DFT results

Formula; Symmetry; System; Method; Remark; Result
Cs4O10Pa3; I4/mmm, tetragonal; 300 K; DFT (r2SCAN); "metallic, and in good metals electrons carry most of the heat; the lattice part leaves out scattering by electrons, so may be too high"; "phononic part of the thermal conductivity for heat flow along the crystallographic a axis 4.3 W m⁻¹ K⁻¹; κ_L along b 4.3 W m⁻¹ K⁻¹; κ_ph ∥ c 0.93 W m⁻¹ K⁻¹"
CdMg2Se3; Cc, monoclinic; 300 K; r2SCAN+rVV10; -; "phononic part of the thermal conductivity for heat flow along the crystallographic a axis 5.7 W m⁻¹ K⁻¹; κ_L along b 5.0 W m⁻¹ K⁻¹; κ_ph ∥ c 5.5 W m⁻¹ K⁻¹"
Ag2BeS4Sn; I-4, tetragonal; 300 K; DFT (r2SCAN); -; "phononic part of the thermal conductivity for heat flow along the crystallographic a axis 1.1 W m⁻¹ K⁻¹; κ_L along b 1.1 W m⁻¹ K⁻¹; κ_ph ∥ c 0.83 W m⁻¹ K⁻¹"
AgTeO4; P21/c; at 300 K; DFT (r2SCAN); -; "phononic part of the thermal conductivity for heat flow along the crystallographic a axis 8.4 W m⁻¹ K⁻¹; κ_L along b 12 W m⁻¹ K⁻¹; κ_ph ∥ c 18 W m⁻¹ K⁻¹"
olivine-type magnesium thioaluminate; -; 300 K; DFT (r2SCAN); -; "phononic part of the thermal conductivity for heat flow along the crystallographic a axis 3.5 W m⁻¹ K⁻¹; κ_L along b 5.4 W m⁻¹ K⁻¹; κ_ph ∥ c 7.3 W m⁻¹ K⁻¹"
MgO3Pd; R3c, rhombohedral; 300 K; DFT (r2SCAN); -; "phonon thermal conductivity 37 W m⁻¹ K⁻¹; phonon thermal conductivity of the isotopically pure crystal 39 W m⁻¹ K⁻¹; lattice contribution to the thermal conductivity with 100 nm grains 17 W m⁻¹ K⁻¹; thermal diffusivity of the lattice 13 mm²/s; isochoric heat capacity per unit volume 2.90 MJ/(m³ K); anharmonic linewidth/frequency (heat-capacity-weighted, %) 0.55"
AsFeO6V; P42nm, tetragonal; 600 K; r2SCAN+U; -; "phononic part of the thermal conductivity for heat flow along the crystallographic a axis 6.1 W m⁻¹ K⁻¹; κ_L along b 6.1 W m⁻¹ K⁻¹; κ_ph ∥ c 7.1 W m⁻¹ K⁻¹"
Ba2ZnSb2; Cmc21; at 300 K; r2SCAN+rVV10; -; "phononic part of the thermal conductivity for heat flow along the crystallographic a axis 1.2 W m⁻¹ K⁻¹; κ_L along b 0.52 W m⁻¹ K⁻¹; κ_ph ∥ c 0.79 W m⁻¹ K⁻¹"
Al2S2Se; C2/m, monoclinic; 600 K; r2SCAN+rVV10; -; "phonon thermal conductivity 2.0 W m⁻¹ K⁻¹; phonon thermal conductivity of the isotopically pure crystal 2.0 W m⁻¹ K⁻¹; lattice contribution to the thermal conductivity with 100 nm grains 1.8 W m⁻¹ K⁻¹; thermal diffusivity of the lattice 1.1 mm²/s; isochoric heat capacity per unit volume 1.88 MJ/(m³ K); anharmonic linewidth/frequency (heat-capacity-weighted, %) 5.3"
Mg2O8SrV2; I41cd, tetragonal; 300 K; DFT (r2SCAN); -; "phonon thermal conductivity 1.8 W m⁻¹ K⁻¹; phonon thermal conductivity of the isotopically pure crystal 1.8 W m⁻¹ K⁻¹; lattice contribution to the thermal conductivity with 100 nm grains 1.6 W m⁻¹ K⁻¹; thermal diffusivity of the lattice 0.71 mm²/s; isochoric heat capacity per unit volume 2.50 MJ/(m³ K); anharmonic linewidth/frequency (heat-capacity-weighted, %) 2.7"
In2MgP2; P63/mmc, hexagonal; 300 K; DFT (r2SCAN); "metallic, and in good metals electrons carry most of the heat; the lattice part leaves out scattering by electrons, so may be too high"; "phonon thermal conductivity 2.6 W m⁻¹ K⁻¹; phonon thermal conductivity of the isotopically pure crystal 2.6 W m⁻¹ K⁻¹; lattice contribution to the thermal conductivity with 100 nm grains 1.9 W m⁻¹ K⁻¹; thermal diffusivity of the lattice 1.5 mm²/s; isochoric heat capacity per unit volume 1.69 MJ/(m³ K); anharmonic linewidth/frequency (heat-capacity-weighted, %) 4.5"
Ga3N4Sc; Cm, monoclinic; 600 K; DFT (r2SCAN); -; "phonon thermal conductivity 28 W m⁻¹ K⁻¹; phonon thermal conductivity of the isotopically pure crystal 29 W m⁻¹ K⁻¹; lattice contribution to the thermal conductivity with 100 nm grains 17 W m⁻¹ K⁻¹; thermal diffusivity of the lattice 9.2 mm²/s; isochoric heat capacity per unit volume 3.11 MJ/(m³ K); anharmonic linewidth/frequency (heat-capacity-weighted, %) 0.98"